Computed values

FePt3 in P63/mmc
functional: r2SCAN meta-GGA
net magnetic moment: 1.2 μB/atom
measured: FePt3 (disordered fcc, Fm-3m): saturation moment per atom = 1 μB (disordered by cold working, low temperature)

Pd₂TiAl in P4/mmm
functional: r2SCAN meta-GGA
net magnetic moment: 0.0 μB/atom

donpeacorite (MgMnSi₂O₆)
functional: r2SCAN+U
net magnetic moment: 0.0 μB/atom

RbBiCrI6 in C2
functional: r2SCAN+U+rVV10
net magnetic moment: 0.0 μB/atom

La8Cu3O16 in P1
functional: r2SCAN meta-GGA
net magnetic moment: 0.0 μB/atom

Li₄Co₂OF₇ in Pc
functional: r2SCAN+U
net magnetic moment: 0.1 μB/atom

Ba₈AgIn₂ in C2/m
functional: r2SCAN meta-GGA
net magnetic moment: 0.0 μB/atom

Cs₂NaPuCl₆ in I4/m
functional: r2SCAN+U
net magnetic moment: 0.5 μB/atom